* BaHfNi4Al6 (P6/mmm), substitutional platinum on the nickel site (site 1 of 2), 1 in 12: DFT-PBE density of states within about 0.4 eV of the Fermi level 0.583 states/eV per atom
* Ti (Fm-3m): DFT-PBEsol density of states within about 0.4 eV of the Fermi level 1.631 states/eV per atom
* NbWSe4 (P-6m2): LAK density of states within about 0.4 eV of the Fermi level 0.373 states/eV per atom
* Ge7C (P-43m): GFN1-xTB (tight binding) density of states within about 0.4 eV of the Fermi level 0.124 states/eV per atom
* NbWS2Se2, substitutional arsenic on the selenium site (next to 2 Nb and 1 W) in a sheet, under +1.6% of biaxial strain in its plane, 25% As: DFT-PBE density of states within about 0.4 eV of the Fermi level 0.535 states/eV per atom
* CuPd3 (Pm-3m): DFT-PBE density of states within about 0.4 eV of the Fermi level 0.972 states/eV per atom, shear modulus (Hill average) 50.31 GPa, Young's modulus (Hill average) 136.7 GPa, highest zone-centre vibration of the computed cell 218.8 cm⁻¹, Drude plasma energy (mean over directions) 6.535 eV, resistivity times mean free path, ρλ (mean over directions) 6.189 10⁻¹⁶ Ω m²
* simple cubic Ge: DFT-r2SCAN density of states within about 0.4 eV of the Fermi level 0.433 states/eV per atom
* delta′-Ti2N (I41/amd), neutral N vacancy, 30-atom cell: DFT-PBEsol density of states within about 0.4 eV of the Fermi level 0.585 states/eV per atom